The added Cu atom (originally bonded to 3 Cu) carrying 1 Br and 1 PMe3 on Cu(111) with an adatom (1.37 nm² slab cell) was studied in r²SCAN+rVV10, where its QTAIM charge of the Cu atom equals 0.22 e, its combined Bader charge of the ligands equals -0.25 e, its displacement of the Cu atom away from the surface equals 0.10 angstrom, its minimum bond length of the Cu atom to the surface equals 2.40 angstrom and its no. of Cu-surface bonds left equals 3.

Within DFT (r2SCAN), Cu on C's site in 4H-SiC in P63mc (on the 2a site with 4 Si neighbours at a mean 1.89 Å) (remark: this charge state isn't settled) is found to have a net atomic charge of Cu from Bader analysis, defect charge state +1 of -1.19 e, a net atomic charge of Cu from Bader analysis, defect charge state 0 of -1.56 e and a net atomic charge of Cu from Bader analysis, defect charge state -1 of -1.78 e.

Interstitial Cu in ZnTe in F-43m was studied in r²SCAN+rVV10 (remark: the guest may have taken a host atom's site), where its net atomic charge of Cu from Bader analysis, defect charge state -1 equals 0.19 e.

A Cu interstitial defect in gallium monoarsenide was studied in DFT (r2SCAN), where its net atomic charge of Cu from Bader analysis, defect charge state +1 equals 0.21 e.

A Cu atom occupying a Ti lattice site in rutile (titanium(IV) oxide) was studied in DFT (r2SCAN), where its net atomic charge of Cu from Bader analysis, defect charge state -1 equals 1.54 e, its net atomic charge of Cu from Bader analysis, defect charge state -2 equals 1.33 e and its net atomic charge of Cu from Bader analysis, defect charge state -3 equals 1.07 e.

A top Cu atom (originally bonded to 3 O) carrying 1 acac (the surface has 1 H on its O atoms) on bare CuO(111) (1.39 nm² cell) was studied in r²SCAN+rVV10 (remark: r2SCAN+rVV10 distorts this crystal's cell), where its QTAIM charge of the Cu atom equals 1.15 e, its combined Bader charge of the ligands equals -0.66 e, its displacement of the Cu atom away from the surface equals 0.08 angstrom, its minimum bond length of the Cu atom to the surface equals 1.92 angstrom and its no. of Cu-surface bonds left equals 3.

A Cu interstitial defect in cubic dysprosium sesquioxide was studied in DFT (r2SCAN) (remark: this charge state isn't settled), where its net atomic charge of Cu from Bader analysis, defect charge state +3 equals 1.15 e, its net atomic charge of Cu from Bader analysis, defect charge state +2 equals 0.96 e, its net atomic charge of Cu from Bader analysis, defect charge state +1 equals 0.55 e, its net atomic charge of Cu from Bader analysis, defect charge state -1 equals -0.44 e and its net atomic charge of Cu from Bader analysis, defect charge state -2 equals -0.80 e.

Cu on Pb's site in Pb2ZrTiO6 in R3m (on the 3a site with 9 O neighbours at a mean 2.77 Å) was studied in DFT (r2SCAN), where its net atomic charge of Cu from Bader analysis, defect charge state +1 equals 1.26 e, its net atomic charge of Cu from Bader analysis, defect charge state 0 equals 1.10 e, its net atomic charge of Cu from Bader analysis, defect charge state -1 equals 0.69 e and its net atomic charge of Cu from Bader analysis, defect charge state -3 equals 0.04 e.

Within r²SCAN+rVV10, interstitial Cu in 3R-MoS2 in R3m is found to have a net atomic charge of Cu from Bader analysis, defect charge state +1 of 0.59 e.

A Cu interstitial defect in zinc monoxide was studied in DFT (r2SCAN), where its net atomic charge of Cu from Bader analysis, defect charge state +2 equals 0.95 e and its net atomic charge of Cu from Bader analysis, defect charge state +1 equals 0.59 e.

A Cu interstitial defect in tetragonal barium metatitanate was studied in DFT (r2SCAN) (remark: the perfect host is probably unstable at 0 K), where its net atomic charge of Cu from Bader analysis, defect charge state +3 equals 1.19 e, its net atomic charge of Cu from Bader analysis, defect charge state +2 equals 1.04 e and its net atomic charge of Cu from Bader analysis, defect charge state +1 equals 0.70 e.

Within DFT (r2SCAN), a Cu interstitial defect in B-ditantalum pentoxide in C2/c is found to have a net atomic charge of Cu from Bader analysis, defect charge state +3 of 1.45 e, a net atomic charge of Cu from Bader analysis, defect charge state +2 of 1.23 e and a net atomic charge of Cu from Bader analysis, defect charge state +1 of 0.83 e.

Within hybrid DFT (HSE06), Cu-for-W substitution in a freestanding 2H-phase WS₂ monolayer (remark: such sites, shapes and spins missed their lab check) is found to have a Bader partial charge on the Cu atom, cell charge -1 of 0.69 e, a d(Cu–S) to the nearest neighbour at q = -2 of 2.31 angstrom and a Bader partial charge on the Cu atom, cell charge -2 of 0.70 e.

Within r²SCAN+rVV10, a top Cu atom (originally bonded to 4 Cl) carrying 1 en (en = ethylenediamine) on CuCl₂ surface with (001) orientation (1.67 nm² slab cell) (remark: a lower magnetic state may exist) is found to have a QTAIM charge of the Cu atom of 1.03 e, a combined Bader charge of the ligands of 0.37 e, a displacement of the Cu atom away from the surface of 2.36 angstrom, a minimum bond length of the Cu atom to the surface of 2.27 angstrom and a no. of Cu-surface bonds left of 3.

Within r²SCAN+rVV10, a top Cu atom (originally bonded to 3 I) carrying 1 py (py = pyridine) on CuI surface with (110) orientation (1.52 nm² slab cell) (remark: includes a rearrangement of the surface) is found to have a QTAIM charge of the Cu atom of 0.47 e, a combined Bader charge of the ligands of 0.05 e, a displacement of the Cu atom away from the surface of 0.79 angstrom, a minimum bond length of the Cu atom to the surface of 2.61 angstrom and a no. of Cu-surface bonds left of 3.

A Cu atom occupying an In lattice site in ordered In₀.₇₅Al₀.₂₅As in P4̄3m (ordered alloy) was studied in r²SCAN+rVV10, where its net atomic charge of Cu from Bader analysis, defect charge state 0 equals 0.31 e, its net atomic charge of Cu from Bader analysis, defect charge state -1 equals 0.30 e and its net atomic charge of Cu from Bader analysis, defect charge state -2 equals 0.22 e.

Within DFT (r2SCAN), interstitial Cu in HfZrO4 in P-1 (an ordered alloy) is found to have a net atomic charge of Cu from Bader analysis, defect charge state +3 of 1.21 e, a net atomic charge of Cu from Bader analysis, defect charge state +2 of 1.06 e, a net atomic charge of Cu from Bader analysis, defect charge state +1 of 0.65 e and a net atomic charge of Cu from Bader analysis, defect charge state -1 of 0.02 e.

A Cu interstitial defect in zinc monoselenide was studied in DFT (r2SCAN), where its net atomic charge of Cu from Bader analysis, defect charge state +1 equals 0.40 e.

Within r²SCAN+rVV10, a top Cu atom (originally bonded to 3 Cl) carrying 1 CH3COO (the surface has 1 Cl fewer) on CuCl(110) (1.60 nm² cell) (remark: the whole slab distorted, so it may not be the real surface) is found to have a QTAIM charge of the Cu atom of 0.65 e, a combined Bader charge of the ligands of -0.67 e, a displacement of the Cu atom away from the surface of -0.21 angstrom, a minimum bond length of the Cu atom to the surface of 2.22 angstrom and a no. of Cu-surface bonds left of 2.

Within DFT (r2SCAN), a Cu atom occupying a Ga lattice site in gallium monophosphide (remark: this charge state isn't settled) is found to have a net atomic charge of Cu from Bader analysis, defect charge state 0 of 0.36 e.

Within r²SCAN+rVV10, a Cu interstitial defect in alpha-molybdenum(IV) telluride is found to have a net atomic charge of Cu from Bader analysis, defect charge state +1 of 0.18 e.

Within DFT (r2SCAN), interstitial Cu in rhombohedral YOF in R-3m is found to have a net atomic charge of Cu from Bader analysis, defect charge state +3 of 1.14 e, a net atomic charge of Cu from Bader analysis, defect charge state +2 of 1.16 e, a net atomic charge of Cu from Bader analysis, defect charge state +1 of 0.68 e and a net atomic charge of Cu from Bader analysis, defect charge state -1 of -0.27 e.

Within DFT (r2SCAN), a Cu interstitial defect in alpha-aluminium trifluoride in R3̄c is found to have a net atomic charge of Cu from Bader analysis, defect charge state +2 of 1.46 e, a net atomic charge of Cu from Bader analysis, defect charge state +1 of 0.82 e, a net atomic charge of Cu from Bader analysis, defect charge state 0 of 0.28 e and a net atomic charge of Cu from Bader analysis, defect charge state -1 of -0.46 e.

Within DFT (r2SCAN), a Cu atom occupying a B lattice site in boron nitride in F4̄3m is found to have a net atomic charge of Cu from Bader analysis, defect charge state +1 of 1.09 e, a net atomic charge of Cu from Bader analysis, defect charge state 0 of 1.05 e, a net atomic charge of Cu from Bader analysis, defect charge state -1 of 0.91 e and a net atomic charge of Cu from Bader analysis, defect charge state -2 of 0.64 e.